Calculated properties

Formula; Space group; Case; experiment; Functional; Remark; Result
trigonal BeZnO₂; P3m1, no. 156; -; -; LDA; -; computed band gap 2.12 eV
bixbyite Y₂O₃; -; point defect Ti_Y (site 2 of 2), 1 in 16; -; LDA; -; "total spin magnetic moment of the cell 1 μ_B; max. atomic spin moment m_s 0.802 μ_B"
orthorhombic Si₃GeSn₂; Imm2, no. 44; -; -; PET-OMat-S (machine-learned potential); -; mean atomic volume 25.7 Å3/atom
CuI; P3m1; -; CuI (cubic (Td)): electron mass 0.3 m_e (single crystal); r²SCAN; -; m_e* 0.24 m₀
tetragonal Co₉S₈; I4/mmm, no. 139; -; -; GGA-PBEsol; -; "lattice parameter a 6.819 Å; cell length c 9.645 Å"
La3Ni2B2N3; I4/mmm; (100) surface, 3.7 Å film; -; GGA-PBE; doubtful; DOS near E_F (about ±0.2 eV) 0.393 states/eV per atom
rhombohedral Sn₂Si₅; R3m, no. 160; neutral point defect Si_Sn (site 1 of 4), 42-atom cell; -; r²SCAN; -; DOS near E_F (about ±0.4 eV) 0.040 states/eV per atom
monoclinic CdFeBr₄; C2/m, no. 12; 2D form, 1 layer; -; LDA; -; "DOS near E_F (about ±0.2 eV) 0.977 states/eV per atom; spin polarisation of the electronic states near the Fermi level -100 %; max. atomic spin moment m_s 3.359 μ_B"
In₂Al₂Se₃Te₃; -; neutral point defect Te_Se (next to 1 Al and 2 In) in a sheet, 20-atom cell; -; GGA-PBEsol; doubtful; ionization energy 5.31 eV
fluorite-type CoSi₂(1 1 1) surface; Fm3̄m, no. 225; 18.4 Å film; -; r²SCAN; -; computed band gap 0.00 eV
trigonal TaNI; P3m1, no. 156; 2D form, 1 layer; -; PBE+D3(BJ); -; work function 3.45 eV
trigonal Mg₂Cd₂Se₃Te(112̄0) surface; P3m1, no. 156; 8.8 Å film; -; GGA-PBE; -; "average distance from each atom to its closest neighbor 2.606 Å; film thickness (nucleus to nucleus) 7.448 Å; shortest interatomic distance 2.505 Å"